Compound & Space group & Theory & Volume per atom [Å³ per atom] \\
\hline
NiPd & Pm-3m & EAM (force field) & 13.3 \\